At the r2SCAN+rVV10 level, Zr2PSe2 in R-3m shows a real part of the dielectric function at 633 nm of 5.0 and an Im(ε) at 633 nm of 11.
At the r²SCAN level, Sr12Au6In in Im-3 shows a real part of the dielectric function at 633 nm of -4.0 and an Im(ε) at 633 nm of 12.
According to r²SCAN, FeNi2PtN in P4/mmm has a real part of the dielectric function at 633 nm of 0.50 and an Im(ε) at 633 nm of 22.
According to r²SCAN, Mg4Pt5Al in P4/mmm, #123 has a real part of the dielectric function at 633 nm of -8.6 and an Im(ε) at 633 nm of 16.
At the r²SCAN level, LaPd6Au5 in Immm shows a real part of the dielectric function at 633 nm of -2.3 and an Im(ε) at 633 nm of 20.
According to r²SCAN, ScNi2Cu in P4/mmm, #123 has a real part of the dielectric function at 633 nm of -3.2 and an Im(ε) at 633 nm of 34.
At the r²SCAN level, Co3Pt5 in P4/mmm, #123 shows a real part of the dielectric function at 633 nm of -15 and an Im(ε) at 633 nm of 25.
At the r²SCAN level, La2Pt4SnSi3 in P-4m2, #115 shows a real part of the dielectric function at 633 nm of -1.2 and an Im(ε) at 633 nm of 13.
At the r²SCAN level, Ir6Zn5Ga in Immm, #71 shows a real part of the dielectric function at 633 nm of -0.37 and an Im(ε) at 633 nm of 6.2.
According to r²SCAN, TbNiGa2 in Cmcm has a real part of the dielectric function at 633 nm of -6.3 and an Im(ε) at 633 nm of 21.
According to r²SCAN, Cu2HfIn in Fm-3m, #225 has a real part of the dielectric function at 633 nm of -0.40 and an Im(ε) at 633 nm of 20.
According to r²SCAN, YPt3P in I4mm, #107 has a real part of the dielectric function at 633 nm of -5.1 and an Im(ε) at 633 nm of 17.
At the r²SCAN level, NbMnCoPt in Pmmm, #47 shows a real part of the dielectric function at 633 nm of 12 and an Im(ε) at 633 nm of 40.
According to r²SCAN, MnCoNiGa in F-43m has a real part of the dielectric function at 633 nm of 9.8 and an Im(ε) at 633 nm of 24.
According to r²SCAN, HfNiPd in Amm2, #38 has a real part of the dielectric function at 633 nm of 4.0 and an Im(ε) at 633 nm of 21.
According to r²SCAN, CuAuZn4 in C2/m, #12 has a real part of the dielectric function at 633 nm of -22 and an Im(ε) at 633 nm of 20.
According to r²SCAN, Hf6In2N in Fm-3m, #225 has a real part of the dielectric function at 633 nm of 1.7 and an Im(ε) at 633 nm of 17.
According to r²SCAN, LaYNiIr in Amm2, #38 has a real part of the dielectric function at 633 nm of 0.34 and an Im(ε) at 633 nm of 24.
According to r²SCAN, CaPtZnGe2 in I-4m2, #119 has a real part of the dielectric function at 633 nm of 3.0 and an Im(ε) at 633 nm of 14.
At the r²SCAN level, Zr6Bi2Sb in P-62m, #189 shows a real part of the dielectric function at 633 nm of -5.4 and an Im(ε) at 633 nm of 21.
According to r²SCAN, Sr3GaAlSi2 in Imm2, #44 has a real part of the dielectric function at 633 nm of 11 and an Im(ε) at 633 nm of 13.
At the r²SCAN level, Sc6Sn2Sb in P-62m shows a real part of the dielectric function at 633 nm of 3.6 and an Im(ε) at 633 nm of 17.
At the r²SCAN level, Sr3Rh2Ge7 in Cmmm, #65 shows a real part of the dielectric function at 633 nm of -6.1 and an Im(ε) at 633 nm of 14.
At the r²SCAN level, IrGaB in Cmcm shows a real part of the dielectric function at 633 nm of 10 and an Im(ε) at 633 nm of 19.